Calculated properties

We ran r2SCAN+rVV10 on Pca2₁ Hf0.75Zr0.25O2 with 12.5% Gd on cation sites, compensated by vacancies on 3.12% of O sites (fully relaxed, one Hf21Zr7Gd4O62 special quasirandom structure (SQS), single-domain, x_1 along the long axis and x_3 along P, with P referenced to fluorite) (remark: not checked against measurements) and found that its piezoelectric modulus d33 is -1.5 pm/V, its piezoelectric modulus d31 is 1.6 pm/V, its piezoelectric modulus d32 is -3.0 pm/V, its piezoelectric modulus d15 is 3.5 pm/V, its piezoelectric modulus d24 is 8.8 pm/V and its d33,f piezo coefficient of a clamped thin film (c-axis direction) is -2.05 pm/V. We ran r2SCAN+rVV10 on wurtzite ZnS with Ca on 41.7% of the cation sites (stress-free, one quasi-random Zn28Ca20S48 cell, single domain) (remark: not checked against measurements; uncertain, as one strain is very soft) and found that its piezoelectric modulus d33 is 48.4 pm/V, its piezoelectric modulus d31 is -22.0 pm/V and its piezoelectric modulus d15 is -6.0 pm/V. We ran LDA on HfO2:(Y,F) in the polar Pca2₁ phase, 3.12% cation-site Y and 1.56% anion-site F (fully relaxed, one Hf31YO63F special quasirandom structure (SQS), single-domain, x_1 along the long axis and x_3 along P, with P referenced to fluorite) (remark: not checked against measurements) and found that its piezoelectric modulus d33 is -2.5 pm/V, its piezoelectric modulus d31 is -1.4 pm/V, its piezoelectric modulus d32 is -1.8 pm/V, its piezoelectric modulus d15 is -1.6 pm/V, its piezoelectric modulus d24 is 7.4 pm/V and its d33,f piezo coefficient of a clamped thin film (c-axis direction) is -3.62 pm/V. When HfO2 (polar orthorhombic, No. 29) doped with Mg and Mo on 6.25% and 6.25% of the cation sites respectively (fully relaxed, one Hf28Mg2Mo2O64 special quasirandom structure (SQS), single-domain, x_1 along the long axis and x_3 along P, with P referenced to fluorite) is calculated with HSE06 (remark: not checked against measurements), the piezoelectric modulus d33 is -2.4 pm/V, the piezoelectric modulus d31 is -11.6 pm/V, the piezoelectric modulus d32 is -1.4 pm/V, the piezoelectric modulus d15 is -7.7 pm/V, the piezoelectric modulus d24 is 6.0 pm/V and the d33,f piezo coefficient of a clamped thin film (c-axis direction) is -4.64 pm/V. When ZrO2 (polar orthorhombic, No. 29) doped with La and V on 3.12% and 3.12% of the cation sites respectively (fully relaxed, one Zr30LaVO64 special quasirandom structure (SQS), single-domain, x_1 along the long axis and x_3 along P, with P referenced to fluorite) is calculated with HSE06 (remark: not checked against measurements), the piezoelectric modulus d33 is -1.9 pm/V, the piezoelectric modulus d31 is -7.9 pm/V, the piezoelectric modulus d32 is -1.9 pm/V, the piezoelectric modulus d15 is -9.2 pm/V, the piezoelectric modulus d24 is 8.6 pm/V and the d33,f piezo coefficient of a clamped thin film (c-axis direction) is -4.23 pm/V. We ran PBEsol on wurtzite-structure GaN containing 16.7 at.% magnesium and 16.7 at.% tin relative to total cations (unstressed single-domain crystal, disorder represented by a single Ga32Mg8Sn8N48 quasirandom cell) (remark: the same calculation in r2SCAN+rVV10 missed its lab check) and found that its piezoelectric modulus d33 is 4.9 pm/V, its piezoelectric modulus d31 is -2.4 pm/V, its piezoelectric modulus d15 is -4.5 pm/V and its d33,f piezo coefficient of a clamped thin film (c-axis direction) is 3.53 pm/V. When Zn-substituted wurtzite BeO (25% cation-site substitution) (unstressed single-domain crystal, disorder represented by a single Be36Zn12O48 quasirandom cell) is calculated with LDA (remark: not checked against measurements), the piezoelectric modulus d33 is 2.7 pm/V, the piezoelectric modulus d31 is -1.4 pm/V, the piezoelectric modulus d15 is -2.4 pm/V and the d33,f piezo coefficient of a clamped thin film (c-axis direction) is 1.80 pm/V. When wurtzite ZnO with S on 8.33% of the anion sites (stress-free, Zn48O44S4 cell, single domain) is calculated with HSE06 (remark: the same calculation in r2SCAN+rVV10 missed its lab check), the piezoelectric modulus d33 is 9.4 pm/V, the piezoelectric modulus d31 is -4.6 pm/V, the piezoelectric modulus d15 is -10.0 pm/V and the d33,f piezo coefficient of a clamped thin film (c-axis direction) is 5.18 pm/V. We ran PBEsol on polar orthorhombic (Pca21) Hf0.5Zr0.5O2 with C on 3.12% of the anion sites and compensating vacancies on 3.12% of the O sites (stress-free, one quasi-random Hf16Zr16C2O60 cell, single domain, axis 1 the long one and 3 along the polarization as counted from fluorite) (remark: not checked against measurements) and found that its piezoelectric modulus d33 is -0.9 pm/V, its piezoelectric modulus d31 is -1.0 pm/V, its piezoelectric modulus d32 is -2.0 pm/V, its piezoelectric modulus d15 is -0.3 pm/V, its piezoelectric modulus d24 is 12.4 pm/V and its d33,f piezo coefficient of a clamped thin film (c-axis direction) is -1.94 pm/V. When ZrO2 (polar orthorhombic, No. 29) doped with Sr and Nb on 6.25% and 12.5% of the cation sites respectively (fully relaxed, one Zr26Nb4Sr2O64 special quasirandom structure (SQS), single-domain, x_1 along the long axis and x_3 along P, with P referenced to fluorite) is calculated with LDA (remark: not checked against measurements), the piezoelectric modulus d33 is -1.9 pm/V, the piezoelectric modulus d31 is -1.4 pm/V, the piezoelectric modulus d32 is -4.5 pm/V, the piezoelectric modulus d15 is -0.5 pm/V, the piezoelectric modulus d24 is 14.5 pm/V and the d33,f piezo coefficient of a clamped thin film (c-axis direction) is -3.83 pm/V. When wurtzite-structure GaN containing 25 at.% strontium and 25 at.% silicon relative to total cations (unstressed single-domain crystal, disorder represented by a single Ga24Sr12Si12N48 quasirandom cell) is calculated with r2SCAN (remark: the same calculation in r2SCAN+rVV10 missed its lab check; functionals disagree widely), the piezoelectric modulus d33 is -1.8 pm/V and the d33,f piezo coefficient of a clamped thin film (c-axis direction) is -2.24 pm/V. When wurtzite-structure GaN containing 12.5 at.% zinc and 12.5 at.% germanium relative to total cations (unstressed single-domain crystal, disorder represented by a single Ga36Zn6Ge6N48 quasirandom cell) is calculated with r2SCAN+rVV10 (remark: this method missed its lab check), the piezoelectric modulus d33 is 2.6 pm/V, the piezoelectric modulus d31 is -1.4 pm/V, the piezoelectric modulus d15 is -3.3 pm/V and the d33,f piezo coefficient of a clamped thin film (c-axis direction) is 1.90 pm/V. We ran r2SCAN+rVV10 on wurtzite-structure GaN containing 25 at.% beryllium and 25 at.% zirconium relative to total cations (unstressed single-domain crystal, disorder represented by a single Ga24Be12Zr12N48 quasirandom cell) (remark: this method missed its lab check) and found that its piezoelectric modulus d33 is 9.9 pm/V, its piezoelectric modulus d31 is -3.8 pm/V, its piezoelectric modulus d15 is -1.4 pm/V and its d33,f piezo coefficient of a clamped thin film (c-axis direction) is 6.51 pm/V. We ran r2SCAN+rVV10 on Pca2₁ Hf0.5Zr0.5O2 with 6.25% K on cation sites, compensated by vacancies on 4.69% of O sites (fully relaxed, one Hf15Zr15K2O61 special quasirandom structure (SQS), single-domain, x_1 along the long axis and x_3 along P, with P referenced to fluorite) (remark: not checked against measurements; a more distorted form of the stress-free polar phase is lower) and found that its piezoelectric modulus d33 is -1.9 pm/V, its piezoelectric modulus d31 is -1.3 pm/V, its piezoelectric modulus d32 is -4.1 pm/V, its piezoelectric modulus d15 is -2.5 pm/V, its piezoelectric modulus d24 is 5.7 pm/V and its d33,f piezo coefficient of a clamped thin film (c-axis direction) is -3.69 pm/V. We ran r2SCAN on wurtzite-phase Zn0.67Mg0.33O in which sulfur occupies 8.33% of the anion positions (unstressed single-domain crystal, disorder represented by a single Zn32Mg16O44S4 quasirandom cell) (remark: the same calculation in r2SCAN+rVV10 missed its lab check) and found that its piezoelectric modulus d33 is 12.9 pm/V, its piezoelectric modulus d31 is -6.0 pm/V, its piezoelectric modulus d15 is -10.5 pm/V and its d33,f piezo coefficient of a clamped thin film (c-axis direction) is 6.84 pm/V. When polar orthorhombic (Pca21) ZrO2 with Y on 3.12% of the cation sites and Cl on 1.56% of the anion sites (stress-free, one quasi-random Zr31YO63Cl cell, single domain, axis 1 the long one and 3 along the polarization as counted from fluorite) is calculated with r2SCAN (remark: not checked against measurements), the piezoelectric modulus d33 is -2.2 pm/V, the piezoelectric modulus d31 is -4.1 pm/V, the piezoelectric modulus d32 is -3.1 pm/V, the piezoelectric modulus d15 is -4.2 pm/V, the piezoelectric modulus d24 is 8.2 pm/V and the d33,f piezo coefficient of a clamped thin film (c-axis direction) is -4.27 pm/V. When polar orthorhombic HfO2 doped with 3.12% Sr (cation-site basis) with both compensating (1.56%) and uncompensated (3.12%) vacancies on the O sites (fully relaxed, one Hf31SrO61 special quasirandom structure (SQS), single-domain, x_1 along the long axis and x_3 along P, with P referenced to fluorite) is calculated with HSE06 (remark: not checked against measurements), the piezoelectric modulus d33 is -2.1 pm/V, the piezoelectric modulus d31 is -3.3 pm/V, the piezoelectric modulus d32 is -1.6 pm/V, the piezoelectric modulus d15 is -3.8 pm/V, the piezoelectric modulus d24 is 5.0 pm/V and the d33,f piezo coefficient of a clamped thin film (c-axis direction) is -3.57 pm/V. When Pca2₁ ZrO2 with 18.8% Ho on cation sites, compensated by vacancies on 4.69% of O sites (fully relaxed, one Zr26Ho6O61 special quasirandom structure (SQS), single-domain, x_1 along the long axis and x_3 along P, with P referenced to fluorite) is calculated with HSE06 (remark: not checked against measurements; the polar phase is strongly distorted; a more distorted form of the stress-free polar phase is lower), the piezoelectric modulus d33 is 0.2 pm/V, the piezoelectric modulus d31 is 2.0 pm/V, the piezoelectric modulus d32 is -1.4 pm/V, the piezoelectric modulus d15 is 4.0 pm/V, the piezoelectric modulus d24 is 12.0 pm/V and the d33,f piezo coefficient of a clamped thin film (c-axis direction) is 0.15 pm/V. When Hf0.5Zr0.5O2 (polar orthorhombic, No. 29) doped with Sc and V on 9.38% and 9.38% of the cation sites respectively (fully relaxed, one Hf13Zr13Sc3V3O64 special quasirandom structure (SQS), single-domain, x_1 along the long axis and x_3 along P, with P referenced to fluorite) is calculated with PBEsol (remark: not checked against measurements; uncertain, as one strain is very soft; functionals disagree widely), the piezoelectric modulus d33 is -3.3 pm/V. When wurtzite ZnS with Cd on 16.7% of the cation sites (stress-free, one quasi-random Zn40Cd8S48 cell, single domain) is calculated with r2SCAN+rVV10 (remark: not checked against measurements), the piezoelectric modulus d33 is 3.3 pm/V, the piezoelectric modulus d31 is -2.0 pm/V, the piezoelectric modulus d15 is -5.9 pm/V and the d33,f piezo coefficient of a clamped thin film (c-axis direction) is 1.97 pm/V. We ran LDA on polar orthorhombic (Pca21) Hf0.5Zr0.5O2 with Sc on 6.25% of the cation sites and H on 3.12% of the anion sites (stress-free, one quasi-random Hf15Zr15Sc2O62H2 cell, single domain, axis 1 the long one and 3 along the polarization as counted from fluorite) (remark: not checked against measurements) and found that its piezoelectric modulus d33 is -2.7 pm/V, its piezoelectric modulus d31 is -0.9 pm/V, its piezoelectric modulus d32 is -2.4 pm/V, its piezoelectric modulus d15 is -1.7 pm/V, its piezoelectric modulus d24 is 7.6 pm/V and its d33,f piezo coefficient of a clamped thin film (c-axis direction) is -3.80 pm/V. We ran PBEsol on the polar Pca2₁ phase of Hf0.25Zr0.75O2 with 6.25 cat.% Si (fully relaxed, one Zr23Hf7Si2O64 special quasirandom structure (SQS), single-domain, x_1 along the long axis and x_3 along P, with P referenced to fluorite) (remark: not checked against measurements; a more distorted form of the stress-free polar phase is lower; uncertain, as one strain is very soft) and found that its piezoelectric modulus d33 is -3.4 pm/V, its piezoelectric modulus d31 is -5.1 pm/V, its piezoelectric modulus d32 is -2.0 pm/V, its piezoelectric modulus d15 is -10.0 pm/V and its piezoelectric modulus d24 is 14.4 pm/V.